A Cl atom (in Cl4Ta; bonded to Ta) of reacted TaCl5 (split into Cl4Ta (on Ir and O) and Cl (on Ir)) on Ir(111), with a quarter layer of O in fcc hollows (2×2) (coverage 0.98 per nm²) was studied in r²SCAN+rVV10 (remark: other products may be lower), where its internuclear distance of the chlorine-tantalum bond equals 2.30 Å and its Δz above the uppermost heavy atom of the adsorbate-free surface equals 3.3 Å.
A Cl atom (in Cl5Ta; bonded to Ta, and to Si of the surface) of reacted TaCl5 (inserted into a surface Si-O bond) on dried amorphous SiO2, with strained, exposed Si and 1.4 free OH per nm² (coverage 0.69 per nm²) was studied in r²SCAN+rVV10 (remark: one small patch, and a learned potential made the glass; the surface is metastable, as it has a lower form; other products may be lower), where its internuclear distance of the chlorine-tantalum bond equals 2.74 Å, its Cl–Si bond length to the surface equals 2.08 Å and its Δz above the uppermost heavy atom of the adsorbate-free surface equals 0.7 Å.
A Cl atom (in Cl3Ta; bonded to Ta, and to Co and Si of the surface) of reacted TaCl5 (split into Cl3Ta (on Co and Si), Cl (on Si) and Cl (on Co and Si)) on (111)-oriented CoSi2 with a bare surface ending in the atomic planes Si, Co, Si (adsorbed at an areal density of 0.91/nm²) was studied in r²SCAN+rVV10 (remark: other products may be lower), where its internuclear distance of the chlorine-tantalum bond equals 2.50 Å, its Cl–Co bond length to the surface equals 2.32 Å, its Cl–Si bond length to the surface equals 2.35 Å and its Δz above the uppermost heavy atom of the adsorbate-free surface equals 1.7 Å.